Task: estimate the AM05 result for TiCoNiGa (F-43m) (remark: doubtful: it includes the strain energy of another functional's geometry).
Answer: E<sub>f</sub> -0.54 eV per atom

Task: estimate the DFT-PBEsol result for In<sub>3</sub>Al<sub>2</sub>P<sub>4</sub>As (C2).
Answer: E<sub>f</sub> -0.34 eV per atom

Q: What does DFT-PBEsol give for Zr2MnCu (P4/mmm)?
A: The E<sub>f</sub> is -0.13 eV per atom.

Q: What does rVV10 give for a free-standing 2D crystal of TiSnPtS<sub>6</sub> (R3) (1 layer)?
A: The E<sub>f</sub> is -0.65 eV per atom.